First-principles data

CaHfF$_6$ (space group Fm$\bar{3}$m, No. 225) / Slack's formula on r2SCAN's elastic constants / lattice thermal conductivity at 300 K by Slack's formula 1.7 W/(m K)
Cs2KSb (space group F-43m) / Slack's formula on r2SCAN+rVV10's elastic constants / lattice thermal conductivity at 300 K by Slack's formula 1.2 W/(m K)